Computed values

formula	system	method	remark	result
a-SiO2 with a surface OH coverage of 4.1 per nm²	reaction O-H* + SiPh(OMe)3 → O-SiPh(OMe)2* + MeOH (SiPh(OMe)3 = trimethoxy(phenyl)silane), 1.45 nm² cell	r2SCAN+rVV10	one patch of a glass that a learned potential made; the slab has a lower form	H–O separation at the saddle point for the bond that forms 1.09 angstrom; Si–O separation at the saddle point for the bond that forms 2.07 angstrom; d_TS(O–H) of the bond cleaved in the reaction 1.34 angstrom; d_TS(Si–O) of the bond cleaved in the reaction 1.77 angstrom; lower bound on the saddle-point imaginary frequency 511 cm⁻¹; ΔZPE‡ relative to the separated reactants 0.03 eV
low-density a-InGaZnO4 model with ρ = 4.75 g·cm⁻³	O atom (bonded to 1 In, 1 Ga and 1 Zn; 3.59 Å from the defect) at interstitial H (charge -1; as H on metal; nearest metals In at 1.9 Å, In at 2.1 Å, In at 2.8 Å, In at 2.8 Å and Zn at 2.9 Å)	r2SCAN	not checked against measurements; a learned potential made the glass; the structure isn't a minimum in HSE06; usually not the lowest form at this charge; without the cell's charged background, about 0.2 eV higher per unit of positive charge; with the core hole its sign may differ	O 1s binding energy shift in the initial-state approximation, relative to the O mean in the pristine film -0.04 eV; initial-state chemical shift of the O 1s XPS binding energy from the same atom's defect-free value -0.32 eV